Calculated properties

r²SCAN with half a core hole gives an O atom (neighbours Zn at 1.92 Å (which has 4 O), Zn at 1.95 Å (5 O), In at 2.33 Å (5 O)) in amorphous InGaZnO4 (cooled at 3 K/ps) (defect-free, quenched sample 2, 1 eV broadening, energy scale calibrated to ZnO's measured peak) (remark: not checked against measurements; a learned potential made the glass) an absolute height of the 1st of 3 peaks in the oxygen K-edge absorption spectrum of 1.08 Mb, an O K-edge XAS peak cross-section (peak 2 of 3) of 0.67 Mb and a σ_abs at the 3rd of 3 O K-edge peaks of 0.59 Mb.